First-principles data

With r2SCAN, we obtain for olivine-type YNaGeO$_{4}$ a mean phonon frequency ⟨ω⟩ for Na atoms of 202 cm-1, a mean phonon frequency ⟨ω⟩ for Y atoms of 191 cm-1, a mean phonon frequency ⟨ω⟩ for Ge atoms of 298 cm-1 and a mean phonon frequency ⟨ω⟩ for O atoms of 440 cm-1.

With r2SCAN, we obtain for Mg4ZnO5 in C2/m a mean phonon frequency ⟨ω⟩ for Mg atoms of 347 cm-1, a mean phonon frequency ⟨ω⟩ for Zn atoms of 182 cm-1 and a mean phonon frequency ⟨ω⟩ for O atoms of 435 cm-1.

Calculations on Er2(C2O4)(HPO3)2·4H2O in P-1 with r2SCAN yield a mean phonon frequency ⟨ω⟩ for Er atoms of 135 cm-1, a mean phonon frequency ⟨ω⟩ for H atoms of 1633 cm-1, a mean phonon frequency ⟨ω⟩ for C atoms of 988 cm-1, a mean phonon frequency ⟨ω⟩ for P atoms of 590 cm-1 and a mean phonon frequency ⟨ω⟩ for O atoms of 465 cm-1.

With r2SCAN, we obtain for NbLa$_{2}$RbO$_{6}$ in #12 a mean phonon frequency ⟨ω⟩ for Rb atoms of 105 cm-1, a mean phonon frequency ⟨ω⟩ for La atoms of 136 cm-1, a mean phonon frequency ⟨ω⟩ for Nb atoms of 272 cm-1 and a mean phonon frequency ⟨ω⟩ for O atoms of 387 cm-1.

With r2SCAN, we obtain for LiSr$_{2}$CN$_{2}$Br$_{3}$ in #227 a mean phonon frequency ⟨ω⟩ for Li atoms of 195 cm-1, a mean phonon frequency ⟨ω⟩ for Sr atoms of 113 cm-1, a mean phonon frequency ⟨ω⟩ for C atoms of 866 cm-1, a mean phonon frequency ⟨ω⟩ for N atoms of 573 cm-1 and a mean phonon frequency ⟨ω⟩ for Br atoms of 84 cm-1.

Calculations on TaLaBa$_{2}$O$_{6}$ in #148 with r2SCAN yield a mean phonon frequency ⟨ω⟩ for Ba atoms of 91 cm-1, a mean phonon frequency ⟨ω⟩ for La atoms of 147 cm-1, a mean phonon frequency ⟨ω⟩ for Ta atoms of 173 cm-1 and a mean phonon frequency ⟨ω⟩ for O atoms of 348 cm-1.

With r2SCAN, we obtain for hexagonal Pd2Ge in P-62m a mean phonon frequency ⟨ω⟩ for Pd atoms of 125 cm-1 and a mean phonon frequency ⟨ω⟩ for Ge atoms of 168 cm-1.

Calculations on CrFeF$_{6}$ in #148 with r2SCAN+U yield a mean phonon frequency ⟨ω⟩ for Fe atoms of 278 cm-1, a mean phonon frequency ⟨ω⟩ for Cr atoms of 339 cm-1 and a mean phonon frequency ⟨ω⟩ for F atoms of 318 cm-1.

With r2SCAN+U, we obtain for MoLaBa$_{2}$O$_{6}$ in #14 a mean phonon frequency ⟨ω⟩ for Ba atoms of 89 cm-1, a mean phonon frequency ⟨ω⟩ for La atoms of 146 cm-1, a mean phonon frequency ⟨ω⟩ for Mo atoms of 247 cm-1 and a mean phonon frequency ⟨ω⟩ for O atoms of 337 cm-1.

With r2SCAN, we obtain for Eu2SiO3Cl2 in I4/m a mean phonon frequency ⟨ω⟩ for Eu atoms of 93 cm-1, a mean phonon frequency ⟨ω⟩ for Si atoms of 589 cm-1, a mean phonon frequency ⟨ω⟩ for O atoms of 479 cm-1 and a mean phonon frequency ⟨ω⟩ for Cl atoms of 146 cm-1.

With r2SCAN, we obtain for EuIr2P2 in P3221, No. 154 a mean phonon frequency ⟨ω⟩ for Eu atoms of 95 cm-1, a mean phonon frequency ⟨ω⟩ for Ir atoms of 133 cm-1 and a mean phonon frequency ⟨ω⟩ for P atoms of 358 cm-1.

With r2SCAN+rVV10, we obtain for Zn$_{2}$O$_{2}$F$_{4}$ in #12 a mean phonon frequency ⟨ω⟩ for Zn atoms of 183 cm-1, a mean phonon frequency ⟨ω⟩ for O atoms of 333 cm-1 and a mean phonon frequency ⟨ω⟩ for F atoms of 303 cm-1.

With r2SCAN, we obtain for CaHfB$_{2}$O$_{6}$ in #148 a mean phonon frequency ⟨ω⟩ for Ca atoms of 205 cm-1, a mean phonon frequency ⟨ω⟩ for Hf atoms of 153 cm-1, a mean phonon frequency ⟨ω⟩ for B atoms of 900 cm-1 and a mean phonon frequency ⟨ω⟩ for O atoms of 502 cm-1.

Calculations on RbSrCl3 in Pnma, No. 62 with r2SCAN+rVV10 yield a mean phonon frequency ⟨ω⟩ for Rb atoms of 66 cm-1, a mean phonon frequency ⟨ω⟩ for Sr atoms of 123 cm-1 and a mean phonon frequency ⟨ω⟩ for Cl atoms of 130 cm-1.

Calculations on AlTaO4 in P21/c with r2SCAN yield a mean phonon frequency ⟨ω⟩ for Al atoms of 372 cm-1, a mean phonon frequency ⟨ω⟩ for Ta atoms of 173 cm-1 and a mean phonon frequency ⟨ω⟩ for O atoms of 487 cm-1.

With r2SCAN, we obtain for Ru$_{2}$CuSr$_{6}$O$_{12}$ in #12 a mean phonon frequency ⟨ω⟩ for Sr atoms of 134 cm-1, a mean phonon frequency ⟨ω⟩ for Cu atoms of 209 cm-1, a mean phonon frequency ⟨ω⟩ for Ru atoms of 268 cm-1 and a mean phonon frequency ⟨ω⟩ for O atoms of 372 cm-1.